With DFT (r2SCAN), we obtain for Si2GeSn [P3m1] (-1% (10-10) biaxial strain) a c of 6.692 Å, a ρ of 4.334 g/cm³, a mean nearest-neighbor separation of 2.439 Å, a minimum first-shell coordination distance d_min of Sn of 2.549 Å, a longest Sn bond length in the first coordination shell of 2.586 Å and an out-of-plane strain ε_⊥ for the (10-10) orientation of 0.512 %.
With r2SCAN+D4, we obtain for the magnesium zinc telluride MgZnTe2 [P-4m2] a mean atomic volume of 30.7 Å³ per atom.
With DFT-PBEsol, we obtain for GdSnC [P4/nmm] a bulk modulus B of 49 GPa.
With DFT (LDA), we obtain for the palladium zinc arsenide Pd5ZnAs [P4/mmm] a ΔE_f of -0.38 eV per atom.